Compound, Space group, Functional, Result
BiPu2Se6Tl3, C2/m, r2SCAN+rVV10, mean electron effective mass 10.00 m_e
AcCsO6Se2, C2/c, r2SCAN, nearest neighbours (Se–O) 1.69 Å; nearest neighbours (Ac–O) 2.56 Å; nearest neighbours (Cs–O) 3.02 Å
As2Se6SnTl2, P-3, r2SCAN+rVV10 shifted to the HSE06 gap, calculated onset above band gap 0.26 eV; onset of direct absorption at 10 per μm 1.65 eV; direct absorption at 589 nm 17 per μm; efficiency of an ideal solar cell 0.5 μm thick by direct absorption 25.0 %
AgGaTe3, C2/c, r2SCAN+rVV10, volume 28.5 Å³/atom